Computed values

1. MgYRh2SnSi (space group C2/m): BEEF-vdW (remark: doubtful: it includes the strain energy of another functional's geometry) mixing enthalpy with respect to P-3m1 MgYRh2Sn2 and P-3m1 MgYRh2Si2 -20.38 meV per atom